First-principles data

With HSE06, we obtain for S on a lattice site complexed with Ga on a lattice site in germanium (at the measured lattice, charge 0, spin 1/2, about C3v symmetry, nucleus: Ge with 4 Ge at 2.45 to 2.46 Å, 3.94 Å from the atom with the most spin, mean of 6 alike) (remark: the cell is far too small for this state; sensitive to the k-mesh; rough, as it's sensitive to the k-mesh; the isotropic part lacks core polarization) an isotropic ⁷³Ge hyperfine coupling a of -20.1 MHz and an axial ⁷³Ge hyperfine coupling b (A∥ = a + 2b) of -0.52 MHz.